We ran r2SCAN meta-GGA on a La2InTe(010) slab in No. 63 and found that its surface energy is 0.4 J/m².

When a trigonal Ge4Sb2Te7(0001) slab is calculated with r²SCAN+D4, the surface energy is 0.1 J/m².

When a ScCd3(11-20) slab in No. 194 is calculated with r2SCAN meta-GGA (remark: perhaps lowered by a distortion), the surface energy is 0.9 J/m².

We ran r2SCAN meta-GGA on the (210) surface of In3AlP4 in P-43m and found that its surface energy is 1.0 J/m².

When a CuNbO3F(110) slab in No. 2 is calculated with r²SCAN+U, the surface energy is 0.7 J/m².

When an Y3MnCo8(01-12) slab in No. 160 is calculated with r2SCAN meta-GGA, the surface energy is 1.6 J/m².

We ran r2SCAN meta-GGA on the (011) surface of Ti12Sn3SiO32 in C2 and found that its surface energy is 1.1 J/m².

We ran r²SCAN+rVV10 on a Mo7SeF48(310) slab in No. 229 (remark: perhaps lowered by a distortion) and found that its surface energy is 0.0 J/m².

We ran r²SCAN+rVV10 on the (210) surface of MgIn2S4 in P4122 and found that its surface energy is 0.7 J/m².

When an AlSiCN(010) slab in No. 31 is calculated with r2SCAN meta-GGA, the surface energy is 2.3 J/m².

We ran r2SCAN meta-GGA on a Hf10Ga3Sb3(001) slab in No. 42 and found that its surface energy is 1.6 J/m².

When a ScHf3Zr2(11-20) slab in No. 189 is calculated with r2SCAN meta-GGA, the surface energy is 1.9 J/m².